PdAs2 [C2/c]
functional: r2SCAN
average Pd vibrational frequency ω<sub>av</sub>: 148 cm-1
average As vibrational frequency ω<sub>av</sub>: 195 cm-1

CuMgP2O7 [P-1]
functional: r2SCAN
root-mean-square displacement of phosphorus atoms along a at 298 K: 0.066 Å
root mean square displacement (RMSD) of P along the crystallographic b axis at 298 K: 0.060 Å
rms displacement of P along c at 298 K: 0.067 Å
root-mean-square displacement of oxygen atoms along a at 298 K: 0.087 Å
root mean square displacement (RMSD) of O along the crystallographic b axis at 298 K: 0.084 Å
rms displacement of O along c at 298 K: 0.094 Å